- Ga₂NSb (P3m1), sheared by +4.5% between the [11̄00] and [0001] axes: PBEsol shear stress σ_s 0.299 GPa
- C₇H₁₃ClN₂O₅ (P2₁/c), sheared by +1.2% between the [001] and [010] axes: LDA (remark: doubtful: the cell isn't fully relaxed) shear stress σ_s 0.042 GPa
- K2NiF4-type La₂NiO₄, sheared by +5.4% between the [100] and [001] axes: BEEF-vdW (remark: not the ground state; doubtful) shear stress σ_s 3.176 GPa